HSE06 gives cubic Laves phase NbCr₂ (+0.8% uniaxial strain parallel to [001]) a density of states within about 0.2 eV of the Fermi level of 0.574 states/eV per atom, an energy relative to the unstrained cell of 0.227 meV/atom and a uniaxial stress, positive in tension of 0.653 GPa.